{"formula": "tetragonal Mg₃V₇C₈", "sg": "I4/m, No. 87", "xc": "r2SCAN", "shear elastic modulus [GPa]": 130, "Young's modulus of elasticity [GPa]": 317}
{"formula": "rhombohedral W₆TeBr₃Cl₇ (011̄2)", "sg": "R32, No. 155", "xc": "PET-MAD", "adsorption energy of intact H₂ from a machine-learned potential, with geometries optimized by the same potential [eV]": -0.34}
{"formula": "BiAlS2", "sg": "P2/c", "case": "(001) surface", "xc": "r2SCAN", "WF [eV]": 4.63}
{"formula": "orthorhombic NbPt₂ (101)", "sg": "Immm, No. 71", "xc": "RPBE", "DFT-RPBE adsorption energy E_ads of H [eV]": -0.26, "E_ads of CO (RPBE) [eV]": -1.07, "energy of adsorption of H minus that of CO using the Hammer–Hansen–Nørskov revised PBE (RPBE) functional [eV]": 0.81}